First-principles data

[r2SCAN+rVV10] clean Mo(110), surface Mo atom (bonded to 10 Mo, and to I of the adsorbate; level with the adsorbate-free surface's top heavy atom; one of 3 alike) beside reacted HI (split into I (on Mo) and H (on Mo)), coverage 0.89 per nm² (remark: other products may be lower): d_min(Mo–Mo) = 2.67 Å, largest bond length d(Mo–Mo) = 3.19 Å, Mo–I(ads) bond length = 2.84 Å